Calculated properties

With DD-PBE0, we obtain for an interstitial O2 molecule in amorphous InGaZnO4 (at a site beside a void where it rests at charge 0 as a triplet O2 molecule, with O bonded to no metal, and O bonded to Zn at 2.46 Å) (remark: a learned potential made the glass; not checked against measurements, and a related check on crystals missed; one site in one model) an effective correlation energy U of 1.02 eV.